Computed values

C-doped BaTiO3 perovskite (1 C replacing Ti per 8 f.u.), space group R3m, zero stress, pseudocubic axes with a ≤ b ≤ c by DFT (LDA) (remark: the same calculation in r2SCAN+rVV10 missed its lab check; functionals give different forms of the perovskite cell; the cell is polar, so this may be a frozen ferroelectric's response) → soft-mode frequency along the a axis 155 cm⁻¹, soft-mode wavenumber along b 155 cm⁻¹, wavenumber of the soft transverse optical phonon polarised along c 155 cm⁻¹, soft-mode share of the a-axis lattice permittivity 0.11, fraction of the b-axis ionic permittivity due to the soft mode 0.11, relative contribution of the soft mode to the lattice dielectric constant along c 0.11
(La, Na) co-doped Ruddlesden-Popper Sr5Ti4O13 (2 La and 2 Na on Sr sites per 2 formula units), lowest arrangement found, stress-free, space group Cc, the ideal Ruddlesden-Popper cell's axes a ≤ b by DFT-PBEsol (remark: the same calculation in r2SCAN+rVV10 missed its lab check; the cell is polar, so this may be a frozen ferroelectric's response; its symmetry isn't settled) → soft-mode frequency along the a axis 5 cm⁻¹, soft-mode wavenumber along b 5 cm⁻¹, wavenumber of the soft transverse optical phonon polarised along c 372 cm⁻¹, soft-mode share of the a-axis lattice permittivity 0.12, fraction of the b-axis ionic permittivity due to the soft mode 0.12, relative contribution of the soft mode to the lattice dielectric constant along c 0.24
anatase TiO2 with 1 La for Ti and 1 V for Ti in 16 formula units, lowest arrangement found, stress-free, space group P1, the ideal anatase cell's axes a ≤ b by DFT (LDA) (remark: the same calculation in r2SCAN+rVV10 missed its lab check; the cell is polar, so this may be a frozen ferroelectric's response) → soft-mode frequency along the a axis 62 cm⁻¹, soft-mode wavenumber along b 275 cm⁻¹, wavenumber of the soft transverse optical phonon polarised along c 319 cm⁻¹, soft-mode share of the a-axis lattice permittivity 0.54, fraction of the b-axis ionic permittivity due to the soft mode 0.19, relative contribution of the soft mode to the lattice dielectric constant along c 0.15
nonstoichiometric perovskite BaZrO3 missing 1 Zr and 2 O per 8-formula-unit supercell, min-energy config. found, stress = 0, SG Pm, axes a_pc ≤ b_pc ≤ c_pc by DFT-PBEsol (remark: the same calculation in r2SCAN+rVV10 missed its lab check; the cell is polar, so this may be a frozen ferroelectric's response; its symmetry isn't settled) → soft-mode frequency along the a axis 41 cm⁻¹, soft-mode wavenumber along b 41 cm⁻¹, wavenumber of the soft transverse optical phonon polarised along c 17 cm⁻¹, soft-mode share of the a-axis lattice permittivity 0.26, fraction of the b-axis ionic permittivity due to the soft mode 0.56, relative contribution of the soft mode to the lattice dielectric constant along c 0.17
(101)-oriented TiO2/GeO2 superlattice in the rutile structure, alternating 1 and 3 cation planes, zero stress, space group P21/c, ideal rutile axes by DFT-PBEsol (remark: the same calculation in r2SCAN+rVV10 missed its lab check; undoped rutile TiO2 comes out much too soft) → soft-mode frequency along the a axis 39 cm⁻¹, soft-mode wavenumber along b 41 cm⁻¹, wavenumber of the soft transverse optical phonon polarised along c 39 cm⁻¹, soft-mode share of the a-axis lattice permittivity 0.91, fraction of the b-axis ionic permittivity due to the soft mode 0.92, relative contribution of the soft mode to the lattice dielectric constant along c 0.77
a (100) superlattice of anatase TiO2 and GeO2, 2 and 1 cation planes in turn, stress-free, space group Imma, the ideal anatase cell's axes by DFT-PBEsol (remark: the same calculation in r2SCAN+rVV10 missed its lab check) → soft-mode frequency along the a axis 180 cm⁻¹, soft-mode wavenumber along b 273 cm⁻¹, wavenumber of the soft transverse optical phonon polarised along c 144 cm⁻¹, soft-mode share of the a-axis lattice permittivity 0.26, fraction of the b-axis ionic permittivity due to the soft mode 0.67, relative contribution of the soft mode to the lattice dielectric constant along c 0.14
coherent, periodic (111) multilayer of perovskite-phase BaTiO3 and BaSnO3, 1 and 1 cation planes in turn, stress-free, space group Fm-3m, pseudocubic axes a ≤ b ≤ c by DFT (LDA) (remark: the same calculation in r2SCAN+rVV10 missed its lab check) → soft-mode frequency along the a axis 148 cm⁻¹, soft-mode wavenumber along b 148 cm⁻¹, wavenumber of the soft transverse optical phonon polarised along c 148 cm⁻¹, soft-mode share of the a-axis lattice permittivity 0.23, fraction of the b-axis ionic permittivity due to the soft mode 0.23, relative contribution of the soft mode to the lattice dielectric constant along c 0.23
coherent, periodic (110) multilayer of perovskite-phase SrTiO3 and SrHfO3, alternating 1 and 3 cation layers, zero stress, space group P21, pseudocubic axes with a ≤ b by r2SCAN+rVV10 (remark: this method missed its lab check; the cell is polar, so this may be a frozen ferroelectric's response; omits the quantum motion that keeps real SrTiO3 non-polar) → soft-mode frequency along the a axis 199 cm⁻¹, soft-mode wavenumber along b 207 cm⁻¹, wavenumber of the soft transverse optical phonon polarised along c 135 cm⁻¹, soft-mode share of the a-axis lattice permittivity 0.13, fraction of the b-axis ionic permittivity due to the soft mode 0.29, relative contribution of the soft mode to the lattice dielectric constant along c 0.14
SrZrO3 in the perovskite structure with 1 H_i and 1 Zr-site In per 8 f.u., lowest-energy config. found, stress = 0, SG P1, pseudocubic a ≤ b ≤ c by DFT (LDA) (remark: the same calculation in r2SCAN+rVV10 missed its lab check) → soft-mode frequency along the a axis 216 cm⁻¹, soft-mode wavenumber along b 218 cm⁻¹, wavenumber of the soft transverse optical phonon polarised along c 119 cm⁻¹, soft-mode share of the a-axis lattice permittivity 0.21, fraction of the b-axis ionic permittivity due to the soft mode 0.16, relative contribution of the soft mode to the lattice dielectric constant along c 0.14
Pb-doped BaTiO3 perovskite (1 Pb replacing Ba per 8 f.u.), space group R3m, zero stress, pseudocubic axes with a ≤ b ≤ c by DFT-PBEsol (remark: the same calculation in r2SCAN+rVV10 missed its lab check; the cell is polar, so this may be a frozen ferroelectric's response) → soft-mode frequency along the a axis 48 cm⁻¹, soft-mode wavenumber along b 48 cm⁻¹, wavenumber of the soft transverse optical phonon polarised along c 48 cm⁻¹, soft-mode share of the a-axis lattice permittivity 0.22, fraction of the b-axis ionic permittivity due to the soft mode 0.22, relative contribution of the soft mode to the lattice dielectric constant along c 0.22
rock-salt-structured MgO with Mg-site Zn substitution (1 in 16 f.u.), zero stress, Im-3m, pseudocubic axes a ≤ b ≤ c by DFT-PBEsol (remark: the same calculation in r2SCAN+rVV10 missed its lab check) → soft-mode frequency along the a axis 380 cm⁻¹, soft-mode wavenumber along b 380 cm⁻¹, wavenumber of the soft transverse optical phonon polarised along c 380 cm⁻¹, soft-mode share of the a-axis lattice permittivity 0.41, fraction of the b-axis ionic permittivity due to the soft mode 0.41, relative contribution of the soft mode to the lattice dielectric constant along c 0.41
defective SrZrO3 in the perovskite structure with 1 O vacancy and 1 Zr-site Zn per 8 f.u., lowest-energy config. found, stress = 0, SG P1, pseudocubic a ≤ b ≤ c by r2SCAN+rVV10 (remark: this method missed its lab check) → soft-mode frequency along the a axis 126 cm⁻¹, soft-mode wavenumber along b 216 cm⁻¹, wavenumber of the soft transverse optical phonon polarised along c 229 cm⁻¹, soft-mode share of the a-axis lattice permittivity 0.09, fraction of the b-axis ionic permittivity due to the soft mode 0.17, relative contribution of the soft mode to the lattice dielectric constant along c 0.13
Ruddlesden-Popper phase Ca4Zr3O10, (001) film coherently strained by -2% in plane, P21/c, undistorted RP cell frame with a ≤ b by r2SCAN+rVV10 (remark: this method missed its lab check; the Ruddlesden-Popper cell can't hold tilts that may lower it; r2SCAN+rVV10 missed a lab check of how strain shifts anatase's soft mode) → soft-mode frequency along the a axis 122 cm⁻¹, soft-mode wavenumber along b 122 cm⁻¹, wavenumber of the soft transverse optical phonon polarised along c 83 cm⁻¹, soft-mode share of the a-axis lattice permittivity 0.11, fraction of the b-axis ionic permittivity due to the soft mode 0.11, relative contribution of the soft mode to the lattice dielectric constant along c 0.44
superlattice of alternating (100) layers of anatase TiO2 and ZrO2, 2 and 2 cation planes in turn, stress-free, space group Pc, the ideal anatase cell's axes by DFT (LDA) (remark: the same calculation in r2SCAN+rVV10 missed its lab check; its symmetry isn't settled) → soft-mode frequency along the a axis 257 cm⁻¹, soft-mode wavenumber along b 77 cm⁻¹, wavenumber of the soft transverse optical phonon polarised along c 273 cm⁻¹, soft-mode share of the a-axis lattice permittivity 0.40, fraction of the b-axis ionic permittivity due to the soft mode 0.29, relative contribution of the soft mode to the lattice dielectric constant along c 0.45
perovskite-type SrTiO3 in which neodymium replaces 2 of the strontium atoms and aluminum replaces 2 of the titanium atoms in 8 formula units, a single stress-free quasirandom cell with Cm symmetry, pseudocubic lattice constants a ≤ b ≤ c by r2SCAN+rVV10 (remark: this method missed its lab check; functionals disagree on whether it's polar; the cell is polar, so this may be a frozen ferroelectric's response; omits the quantum motion that keeps real SrTiO3 non-polar) → soft-mode frequency along the a axis 57 cm⁻¹, soft-mode wavenumber along b 67 cm⁻¹, wavenumber of the soft transverse optical phonon polarised along c 67 cm⁻¹, soft-mode share of the a-axis lattice permittivity 0.87, fraction of the b-axis ionic permittivity due to the soft mode 0.11, relative contribution of the soft mode to the lattice dielectric constant along c 0.11
BaTiO3 in the perovskite structure with 1 H_i and 1 Ti-site Sc per 8 f.u., lowest-energy config. found, stress = 0, SG P1, pseudocubic a ≤ b ≤ c by r2SCAN+rVV10 (remark: this method missed its lab check; the cell is polar, so this may be a frozen ferroelectric's response) → soft-mode frequency along the a axis 134 cm⁻¹, soft-mode wavenumber along b 158 cm⁻¹, wavenumber of the soft transverse optical phonon polarised along c 169 cm⁻¹, soft-mode share of the a-axis lattice permittivity 0.28, fraction of the b-axis ionic permittivity due to the soft mode 0.12, relative contribution of the soft mode to the lattice dielectric constant along c 0.12